the aqueous species Ru(C5H7O2)(H2O)4²⁺ (octahedral, doublet, ligand bound by 2 carbonyl O; ligand, in any protonation state: acetylacetonate) was studied in B3LYP-D4/C-PCM with 12 explicit outer waters, where its mean bond length from Ru to the ligand's carbonyl O equals 2.005 Å, its average Ru–O_w bond distance equals 2.055 Å, its number of solute–outer water hydrogen bonds with the solute as donor equals 8 and its number of HOH···solute hydrogen bonds from the outer waters equals 2.